DFT results

Compound	Space group	Functional	Second-order elastic constant C44 [GPa]
ZrSi3C4	P3m1	GFN1-xTB (tight binding)	-16.48